DFT results

Si (Fd-3m), interstitial Be at the Frank partial of interstitial type, Burgers vector 1/3⟨111⟩, line along ⟨110⟩, fault plane (111), core structure: 5/7 ring, with every atom fourfold, one defect per 15.4 Å of line; HSE06 on r2SCAN geometries (remark: the same calculation in r2SCAN missed its lab check); dislocation binding energy with the Fermi level at the middle of the band gap, positive if attractive, defect charge +1 in the bulk and 0 at the dislocation core 1.23 eV; defect–dislocation interaction energy at defect charge q = +2, with attraction counted as positive 0.90 eV; defect–dislocation interaction energy at defect charge q = 0, with attraction counted as positive 1.55 eV
SiC (P63mc), Mg on Si's site at the C core of the Frank partial of vacancy type, 4H polytype, Burgers vector 1/4[0001], line along ⟨11-20⟩, fault plane (0001), lowest core structure found, one defect per 12.3 Å of line; r2SCAN meta-GGA (remark: this method missed its lab check in Si; the clean core has a lower form, which was corrected for; the core shifts or is rebuilt, so it depends on the defects' spacing); dislocation binding energy with the Fermi level at the middle of the band gap, positive if attractive, defect charge -2 in the bulk and -1 at the dislocation core 2.43 eV; defect–dislocation interaction energy at defect charge q = +1, with attraction counted as positive 4.43 eV; defect–dislocation interaction energy at defect charge q = 0, with attraction counted as positive 3.58 eV; defect–dislocation interaction energy at defect charge q = -1, with attraction counted as positive 2.84 eV; defect–dislocation interaction energy at defect charge q = -2, with attraction counted as positive 1.99 eV
gallium(III) arsenide (No. 216), substitutional As on the Ga site at the As core of the full 60° dislocation, Burgers vector 1/2⟨110⟩, line along ⟨110⟩, glide plane (111), core structure: glide set, with a 5/7 ring and a single period, one defect per 16.0 Å of line; dielectric-dependent r2SCAN hybrid on r2SCAN geometries (remark: the same calculation in r2SCAN missed its lab check in Si); dislocation binding energy with the Fermi level at the middle of the band gap, positive if attractive, defect charge +1 in the bulk and 0 at the dislocation core 0.92 eV
germanium (No. 227), Au_Ge at a Lomer edge dislocation, Burgers vector 1/2⟨110⟩, line along ⟨110⟩, glide plane (001), core structure: 5/7 ring, one defect per 16.1 Å of line; dielectric-dependent r2SCAN hybrid on r2SCAN geometries (remark: the same calculation in r2SCAN missed its lab check in Si; may be much too strong, as the cell's other dislocations add to the shear; an electronic state is unsure; the crystal between the cell's cores is strongly sheared); defect–dislocation binding energy (>0 attractive), Fermi level 12% up the band gap, core charge -1, bulk charge +1 0.84 eV